[r²SCAN+rVV10] Ta2Te3 (P21/m): interband part of Im ε(ω) at a photon energy of 3 eV = 11, interband part of Im ε(ω) at a photon energy of 5 eV = 12
[r²SCAN] Rh8In (I4/mmm): volume-specific absorption cross-section σ_abs/V of a small sphere in H₂O (400–700 nm) = 8.7 μm²/μm³, volume-specific absorption cross-section σ_abs/V of a small sphere in H₂O (700–1350 nm) = 1.9 μm²/μm³